First-principles data

crystal & symmetry & case & theory & result \\
\hline
SnZrSe$_4$ & Imma & (100)-plane biaxial strain: +2% & PBE & maximum first-shell Se–neighbour separation r$_{max}$ 2.846 Å; strain component in the direction normal to (100) -1.180 % \\
NbLuSe$_6$ & Pm & under 4 GPa & PBE+D3(BJ) & maximum first-shell Se–neighbour separation r$_{max}$ 2.837 Å; (V − V$_0$)/V$_0$ -7.895 % \\
In$_4$SeS$_3$ & P1 & (001)-plane biaxial strain: +0.75% & r2SCAN+D3(BJ) & maximum first-shell Se–neighbour separation r$_{max}$ 2.689 Å; strain component in the direction normal to (001) -0.260 % \\
Ge$_4$SSe$_3$ & Pmc2$_1$ & - & rev-vdW-DF2 & maximum first-shell Se–neighbour separation r$_{max}$ 2.615 Å \\
SnMo$_3$S$_4$Se$_4$ & Pmm2 & (010)-plane biaxial strain: -1.5% & PBE+D3(BJ) & maximum first-shell Se–neighbour separation r$_{max}$ 2.707 Å; strain component in the direction normal to (010) 0.984 % \\
MoW$_3$Se$_8$ & Pmm2 & under 3 GPa & PBE+D3(BJ) & maximum first-shell Se–neighbour separation r$_{max}$ 2.525 Å; (V − V$_0$)/V$_0$ -4.700 % \\
SnGe$_3$SSe$_3$ & Pm & [001] axis strained uniaxially by -1.5% & rev-vdW-DF2 & maximum first-shell Se–neighbour separation r$_{max}$ 2.832 Å; ⟨ε$_⊥$⟩ 0.340 % \\
In$_4$ISe$_2$S & Cm & under 2 GPa & rev-vdW-DF2 & maximum first-shell Se–neighbour separation r$_{max}$ 2.702 Å; (V − V$_0$)/V$_0$ -8.254 % \\
Al2SeS & Pmn21 & -1% uniaxial strain along [001] & PBE & maximum first-shell Se–neighbour separation r$_{max}$ 2.476 Å; ⟨ε$_⊥$⟩ 0.441 % \\
Pb$_2$SiSe$_4$ & P2$_1$/c & (001)-plane biaxial strain: -0.75% & PBEsol & maximum first-shell Se–neighbour separation r$_{max}$ 2.293 Å; strain component in the direction normal to (001) 0.725 % \\
SnZrS$_2$Se$_2$ & C2 & [010] axis strained uniaxially by -1.5% & PBE & maximum first-shell Se–neighbour separation r$_{max}$ 2.566 Å; ⟨ε$_⊥$⟩ 0.824 % \\
WCu$_2$S$_2$Se$_2$ & Fmm2 & [010] axis strained uniaxially by +1.6% & PBE+D3(BJ) & maximum first-shell Se–neighbour separation r$_{max}$ 2.444 Å; ⟨ε$_⊥$⟩ -0.471 % \\
SnSSe & P2/m & +2% uniaxial strain along [001] & PBE+D3(BJ) & maximum first-shell Se–neighbour separation r$_{max}$ 2.729 Å; ⟨ε$_⊥$⟩ -0.631 % \\
Ge$_2$SSe & Pmn2$_1$ & (010)-plane biaxial strain: +2.4% & rev-vdW-DF2 & maximum first-shell Se–neighbour separation r$_{max}$ 2.604 Å; strain component in the direction normal to (010) -1.065 % \\
Pb2Sn2S2TeSe & Pmm2 & +2% biaxial strain in the (001) plane & PBE & maximum first-shell Se–neighbour separation r$_{max}$ 3.153 Å; strain component in the direction normal to (001) -1.639 % \\
GeSb$_2$Se$_2$Te$_2$ & Imm2 & - & r2SCAN & maximum first-shell Se–neighbour separation r$_{max}$ 3.072 Å \\
Hg$_3$Cd$_3$S$_4$Se$_2$ & Cm & [100] axis strained uniaxially by -1.6% & PBEsol & maximum first-shell Se–neighbour separation r$_{max}$ 2.651 Å; ⟨ε$_⊥$⟩ 0.587 % \\
MnSe2O6 & P21/c & -1.5% uniaxial strain along [001] & r2SCAN & maximum first-shell Se–neighbour separation r$_{max}$ 1.736 Å; ⟨ε$_⊥$⟩ 0.585 % \\
ZnCd$_3$Te$_2$Se$_2$ & Pm & (001)-plane biaxial strain: -2.25% & PBEsol & maximum first-shell Se–neighbour separation r$_{max}$ 2.651 Å; strain component in the direction normal to (001) 2.302 % \\
Sn$_3$HfSe$_8$ & Cmmm & under 1 GPa & PBEsol & maximum first-shell Se–neighbour separation r$_{max}$ 3.103 Å; (V − V$_0$)/V$_0$ -1.580 % \\
orthorhombic Sb2Se3 & Pnma & +3% biaxial strain in the (100) plane & r2SCAN+D3(BJ) & maximum first-shell Se–neighbour separation r$_{max}$ 2.834 Å; strain component in the direction normal to (100) -2.619 % \\
tin selenide & Cmcm & [100] axis strained uniaxially by -1% & rVV10 & maximum first-shell Se–neighbour separation r$_{max}$ 3.064 Å; ⟨ε$_⊥$⟩ 0.312 % \\
TeSe$_5$ & C2 & under 4.5 GPa & PBE & maximum first-shell Se–neighbour separation r$_{max}$ 2.684 Å; (V − V$_0$)/V$_0$ -18.83 % \\
PtHfSe$_4$ & C2/m & (100)-plane biaxial strain: -1.5% & r2SCAN+D3(BJ) & maximum first-shell Se–neighbour separation r$_{max}$ 2.653 Å; strain component in the direction normal to (100) 1.164 % \\
W$_4$SeS$_7$ & Cm & (100)-plane biaxial strain: -3% & r2SCAN+D3(BJ) & maximum first-shell Se–neighbour separation r$_{max}$ 2.509 Å; strain component in the direction normal to (100) 1.204 % \\
NiBaOSe & Cmcm & [100] axis strained uniaxially by -0.5% & PBE & maximum first-shell Se–neighbour separation r$_{max}$ 2.346 Å; ⟨ε$_⊥$⟩ 0.141 % \\
PdPtTe$_2$Se$_2$ & Pm & under 1 GPa & PBE & maximum first-shell Se–neighbour separation r$_{max}$ 2.655 Å; (V − V$_0$)/V$_0$ -1.904 % \\
zirconium triselenide & P2$_1$/m & [010] axis strained uniaxially by +1% & r2SCAN+D3(BJ) & maximum first-shell Se–neighbour separation r$_{max}$ 2.881 Å; ⟨ε$_⊥$⟩ -0.236 % \\
Cd8SSeTe6 & Pmm2 & - & PBE & maximum first-shell Se–neighbour separation r$_{max}$ 2.714 Å \\
CdSeO3 & Pnma & +1.6% biaxial strain in the (010) plane & PBEsol & maximum first-shell Se–neighbour separation r$_{max}$ 1.740 Å; strain component in the direction normal to (010) -1.915 % \\
Cr$_2$FeSe$_4$ & C2/m & (010)-plane biaxial strain: -1.5% & LDA & maximum first-shell Se–neighbour separation r$_{max}$ 2.492 Å; strain component in the direction normal to (010) 1.355 % \\
Cd$_5$S$_4$Se & Cm & (010)-plane biaxial strain: +2% & r2SCAN & maximum first-shell Se–neighbour separation r$_{max}$ 2.674 Å; strain component in the direction normal to (010) -1.962 % \\